TASK gives CsLiHfSe3 (space group Cmcm, no. 63) a calculated TASK band gap indirectness (E_dir − Eg) of 0.13 eV.